Calculations on CaRuF6 [No. 149] with HSE yield a calculated Eg^dir of 2.56 eV.